DFT results

At the rev-vdW-DF2 level, the HCOOH* → HCOO* + H* step on an Rh(111) slab with 2.5 Me-amd per nm² already adsorbed (1.57 nm² cell, Me-amd: N,N'-dimethylacetamidinate) (remark: this method missed its lab check on clean surfaces' barriers) shows an E_a from the adsorbed reactant of 0.42 eV and a reverse barrier referenced to the products adsorbed separately of 0.98 eV.
According to RPBE//rev-vdW-DF2, CH₃CH₂OH(ads) → CH₂CH₂OH(ads) + H(ads) on Ru(0001) with 0.6 nm⁻² of preadsorbed para-cymene (1.59 nm² cell, cymene: p-cymene) has an E_a from the adsorbed reactant of 0.89 eV and a reverse barrier referenced to the products adsorbed separately of 0.68 eV.
According to optB88-vdW//rev-vdW-DF2, the reaction CH3CH* → CH3C* + H* on Al-terminated D023-ZrAl3(110) (remark: the same calculation in rev-vdW-DF2 missed its lab check) has an E_a from the adsorbed reactant of 1.18 eV.
At the r2SCAN+rVV10//rev-vdW-DF2 level, the reaction MoHCp(CO)3* → MoCp(CO)3* + H* on Mo(110) precovered with 9.1 CO per nm² (1.75 nm² cell) (remark: the same calculation in rev-vdW-DF2 missed its lab check on clean surfaces' barriers) shows an E_a from the adsorbed reactant of 0.10 eV and a transition-state energy relative to that on the clean surface, both referenced to the gas phase of 1.48 eV.
At the rev-vdW-DF2 level, the SiH₃SiH₂SiH₂–H bond-breaking step Si₃H₈* → SiH₃SiH₂SiH₂* + H* on Si-terminated CoSi₂(111) with 0.7 iPr-dad nm⁻² preadsorbed (1.49 nm² cell, iPr-dad: 1,4-diisopropyl-1,4-diazabutadiene) (remark: this method missed its lab check on clean surfaces' barriers) shows an E_a from the adsorbed reactant of 0.52 eV and a saddle-point energy with respect to the gaseous reactant of -0.16 eV.
According to optB88-vdW//rev-vdW-DF2, the reaction HCN* → CH* + N* on Si-terminated tetragonal WSi2(112) precovered with 12.1 N per nm² (1.24 nm² cell) (remark: the same calculation in rev-vdW-DF2 missed its lab check on clean surfaces' barriers; the surface itself rearranges; the layer rearranges into a lower form than its reference; the layer has a lower arrangement that the search missed; the barrier may be too high, as the path starts above the reactants' lowest state; the saddle has no imaginary mode on a rigid slab; counts from the reactant's rearranged layer; the top may be too high, as its layer is in a higher form than the reactant's; may include a further rebuilding of the surface; a lower path, on which other bonds change too, may exist; the barrier may be too low, as DFT didn't follow the whole path) has an E_a from the adsorbed reactant of 1.80 eV.
According to rev-vdW-DF2, the reaction Ti(N(CH3)2)2Cl2* → Ti(N(CH3)2)2Cl* + Cl* on Al-terminated γ-TiAl(110) precovered with 3.7 CH3CH(CH2)CH3 per nm² (1.37 nm² cell) (remark: this method missed its lab check on clean surfaces' barriers; the surface itself rearranges; the layer rearranges into a higher form than its reference, and a lower one may exist; may include a further rebuilding of the surface; getting through the layer probably has a higher barrier) has an E_a from the adsorbed reactant of 1.82 eV and a saddle-point energy with respect to the gaseous reactant of 1.28 eV.
According to rev-vdW-DF2, the reaction Ir(MeCp)(cod)* → Ir(cyclo[CCH2CH2CHCHCH2CH2CH])(MeCp)* + H* on Ir(100) (cod: 1,5-cyclooctadiene) (remark: this method missed its lab check) has an E_a from the adsorbed reactant of 0.65 eV and a saddle-point energy with respect to the gaseous reactant of -1.06 eV.
According to r2SCAN+rVV10//rev-vdW-DF2, dissociation of adsorbed Al(CH₃CH(CH₂)CH₃)(ethylcyclopentadienyl) into adsorbed Al(ethylcyclopentadienyl) and adsorbed CH₃CH(CH₂)CH₃ on the Al/Ru-terminated (110) surface of RuAl (remark: the same calculation in rev-vdW-DF2 missed its lab check; an adsorbate's ring lies on the surface, and has nearly left its metal; the slab's lower magnetic state isn't used) has an E_a from the adsorbed reactant of 0.61 eV.
At the RPBE//rev-vdW-DF2 level, the reaction SiH3N(CH3)2* → N(CH3)2* + SiH3* on Ni/Si-terminated NiSi(111) precovered with 1.9 (EtCp) per nm² (1.54 nm² cell) (remark: the reactant is unbound in this method, so this means little) shows an E_a from the adsorbed reactant of 0.22 eV.
According to optB88-vdW//rev-vdW-DF2, the reaction Ti(CH2)Cl3* → TiCl3* + CH2* on Si/Ti-terminated C54-TiSi2(131) (axes a < b < c) (remark: the same calculation in rev-vdW-DF2 missed its lab check) has an E_a from the adsorbed reactant of 0.51 eV.
At the optB88-vdW//rev-vdW-DF2 level, the reaction SiH2I2* → SiH2I* + I* on Co/Si-terminated CoSi(100) precovered with 5.1 I per nm² (1.17 nm² cell) (remark: the same calculation in rev-vdW-DF2 missed its lab check on clean surfaces' barriers; it may split as it lands; the layer rearranges into a higher form than its reference, and a lower one may exist; the search may have missed a lower arrangement of the layer; only an estimate, as no saddle converged) shows an E_a from the adsorbed reactant of 1.48 eV.
According to rev-vdW-DF2, bond scission in MoBr₄* yielding MoBr₃* + Br* on hexagonal MoSi₂(101̄1) terminated by Si atoms (remark: this method missed its lab check; the surface itself rearranges; it probably has a faster way to split) has an E_a from the adsorbed reactant of 0.15 eV and a saddle-point energy with respect to the gaseous reactant of -3.14 eV.
According to RPBE//rev-vdW-DF2, the reaction Cu(Me-amd)* → Cu(CH3NC(CH3)NCH2)* + H* on Al-terminated θ-CuAl2(001) precovered with 16.4 H per nm² (1.46 nm² cell, Me-amd: N,N'-dimethylacetamidinate) (remark: the surface itself rearranges; the layer rearranges into a higher form than its reference, and a lower one may exist; an adsorbed state may be short-lived; it may split as it lands; the barrier may be too high, as the path starts above the reactants' lowest state; the search may have missed a lower arrangement of the layer; may include a further rebuilding of the surface) has an E_a from the adsorbed reactant of 2.07 eV.
At the rev-vdW-DF2 level, the reaction Ni(CH2CHCH2)(Cp)* → Ni(CH2CCH2)(Cp)* + H* on Ni-terminated δ-Ni2Si(100) (axes b < a < c) precovered with 7.6 H per nm² (1.05 nm² cell) (remark: this method missed its lab check on clean surfaces' barriers; the layer rearranges into a higher form than its reference, and a lower one may exist; an adsorbate's ring lies on the surface, and has nearly left its metal; the surface itself rearranges; only an estimate, as no saddle converged) shows an E_a from the adsorbed reactant of 0.97 eV.
At the optB88-vdW//rev-vdW-DF2 level, the reaction Co(CH3CH(CH3)NCHCHNC(CH3)CH3)(iPr-dad)* → Co(iPr-dad)* + CH3CH(CH3)NCHCHNC(CH3)CH3* on Al/Co-terminated CoAl(110) (iPr-dad: 1,4-diisopropyl-1,4-diazabutadiene) (remark: the same calculation in rev-vdW-DF2 missed its lab check; the program warned about an electronic state; the barrier may be far too high, as the path may not begin at the reactant's lowest pose) shows an E_a from the adsorbed reactant of 0.96 eV.
At the r2SCAN+rVV10//rev-vdW-DF2 level, dissociation of adsorbed CH₃CCHC(CH₃)O into CH₃CCHCCH₃* and O* on Al-terminated NiAl(100) (remark: the same calculation in rev-vdW-DF2 missed its lab check; a lower path, on which other bonds change too, may exist) shows an E_a from the adsorbed reactant of 0.50 eV.